Calculated properties

Task: estimate the DFT-r2SCAN result for an O atom (neighbours In at 2.17 Å (which has 5 O), In at 2.18 Å (4 O), In at 2.25 Å (6 O), In at 2.51 Å (6 O); 2.57 Å from the defect) at an O vacancy holding one H (charge +1; as H on metal; the missing O was bonded to 3 In; nearest metals In at 2.0 Å, In at 2.1 Å, In at 2.5 Å, Ga at 3.2 Å and In at 3.5 Å) in amorphous In-Ga oxide (In:Ga = 1:1) (remark: not checked against measurements; a learned potential made the glass; without the cell's charged background, about 0.2 eV higher per unit of positive charge; with the core hole its sign may differ).
Answer: initial-state ΔBE(O 1s) vs. the O mean in the defect-free film 0.52 eV and initial-state contribution to the O 1s binding energy shift, referenced to the same atom with no defect present 0.59 eV

Task: estimate the transition-state theory with Eckart tunneling on ωB97M-V//ωB97X-D3(BJ) result for the gas-phase abstraction Pt(CH3)2(cod) + OH → Pt(cyclo[CH2CH2CHCHCH2CHCHCH])(CH3)2 + H2O (cod: 1,5-cyclooctadiene) (remark: not checked against measurements; overstated, as the saddle lies below the reactants).
Answer: decadic logarithm of the reaction rate constant in cm³ per molecule per second at 100 °C in the high-pressure limit -11.3, decadic logarithm of the reaction rate constant in cm³ per molecule per second at 200 °C in the high-pressure limit -11.6, decadic logarithm of the reaction rate constant in cm³ per molecule per second at 300 °C in the high-pressure limit -11.8 and decadic logarithm of the reaction rate constant in cm³ per molecule per second at 400 °C in the high-pressure limit -11.9

Task: estimate the harmonic transition-state theory on rev-vdW-DF2 result for the reaction H2O* + F* → HF* + OH* on Ir(111) (remark: this method missed its lab check on barriers; the saddle is only one stage's, and another may be higher; DFT didn't follow the whole path).
Answer: common logarithm of the rate constant of the forward reaction in s⁻¹ per site, at 200 °C and unit coverages 10.5, common logarithm of the rate constant of the forward reaction in s⁻¹ per site, at 300 °C and unit coverages 11.0, common logarithm of the rate constant of the forward reaction in s⁻¹ per site, at 400 °C and unit coverages 11.3 and log10 k_b (s⁻¹ per site, unit coverages) at 300 °C 12.8

Q: What does HSE06-D3(BJ)//r2SCAN+rVV10 give for the etch step (*O)2(*SiCl)SiCl + HCl(g) → (*O)2SiCl2 + *SiHCl (HCl breaking the Si-Si dimer bond; O inserted in two of its back bonds) on Si(100)-(2×1), with one Cl on each dimer atom (1.18 nm² cell) (remark: r2SCAN+rVV10 missed its lab check on barriers)?
A: The ΔE‡ relative to the adsorbed state is 1.92 eV, the saddle-point energy relative to the separated reactants is 1.76 eV, the transition-state energy relative to the final state, E_TS − E_FS is 2.41 eV and the overall activation energy, taken as the largest climb from any state to a later one is 1.92 eV.

Task: estimate the binary-encounter-Bethe (BEB) theory on Hartree-Fock orbitals with an ωB97M-V threshold result for gaseous ZrCl4(AsH3) (name: (arsine)tetrachlorozirconium) (remark: not checked against measurements; Hartree-Fock's electronic state may differ from DFT's).
Answer: peak electron-impact TICS 20.2 Å² and E(σ_max) for electron-impact ionization 70 eV

Q: What does B2GP-PLYP-D3(BJ)//ωB97X-D3(BJ) give for the gas-phase dissociation CCl → C + Cl (remark: not checked against measurements)?
A: The bond dissociation energy D_0 is 4.03 eV.

Task: estimate the DFT-r2SCAN result for an O atom (neighbours Zn at 1.90 Å (which has 4 O), In at 2.04 Å (4 O), In at 2.15 Å (5 O); 2.36 Å from the defect) at an O vacancy holding one H (charge 0; as H on metal; the missing O was bonded to 2 In and 1 Zn; nearest metals In at 1.8 Å, In at 1.9 Å, Zn at 2.2 Å, Zn at 2.5 Å and In at 3.5 Å) in low-density a-InGaZnO4 (ρ = 5.24 g/cm³) (remark: a learned potential made the glass; this form is never the stable one in HSE06).
Answer: atomic s spin population ρ_s in the PAW sphere 0.005 electrons and α minus β p-electron population in the atom's PAW sphere 0.081 electrons

Task: estimate the DFT-r2SCAN result for Se-doped InP (F-43m, 7.3×10²⁰ cm⁻³, 3.7% of P sites substituted) (periodic array of neutral dopants, at the undoped r2SCAN+rVV10 lattice, no spin-orbit coupling) (remark: not checked against measurements).
Answer: Fermi level relative to the conduction band minimum in the rigid-band model of the undoped host with the same number of electrons 0.949 eV and DOS at the Fermi level in the rigid-band approximation (undoped host, same electron density) 4.5e+21 per eV per cm³

Task: estimate the r2SCAN-D4//ωB97X-D3(BJ) result for the gas-phase dissociation n-C3F7OCH3 → n-C3F7 + OCH3 (parent molecule: heptafluoropropyl methyl ether) (remark: not checked against measurements).
Answer: bond dissociation energy D_0 3.91 eV

Q: What does optB88-vdW//r2SCAN+rVV10 give for the reaction hexyne → C6H9* + H* (by C-H scission, with the H going to the surface's N; hexyne = 3-hexyne) on bare TiN(100) (1.16 nm² cell) (remark: not checked against measurements)?
A: The reaction energy with the products still adsorbed, referenced to the separated reactants is -0.24 eV.

Q: What does transition-state theory on HSE06-D3(BJ)//r2SCAN+rVV10 give for the reaction CH3* + H* → CH4(g) (recombinative desorption) at two neighbouring top atoms (Ga-CH3 and Ga-H) on biaxially strained (+1.5%) GaN(0001) with H termination outside the reaction site (H on three top atoms in four, 1.08 nm² cell) (remark: r2SCAN+rVV10 missed its lab check on barriers)?
A: The decadic logarithm of the kinetic constant for passing over the barrier, k in s⁻¹, at 700 °C is -0.5, the decadic logarithm of the kinetic constant for passing over the barrier, k in s⁻¹, at 900 °C is 1.8 and the decadic logarithm of the kinetic constant for passing over the barrier, k in s⁻¹, at 1100 °C is 3.5.

Q: What does r2SCAN+rVV10 give for monoclinic (P21/c) HfO2 with Er on 6.25% of the cation sites and compensating vacancies on 1.56% of the O sites (clamped to the polar phase's (111) plane at 0% biaxial strain, in its own lowest orientation, one quasi-random Hf30Er2O63 cell) (remark: the monoclinic phase is strongly distorted)?
A: The effective CN of Er is 6.5, the average length of bonds to Er is 2.273 angstrom, the effective CN of Hf is 6.2, the average length of bonds to Hf is 2.114 angstrom, the effective CN of O is 3.2 and the average length of bonds to O is 2.124 angstrom.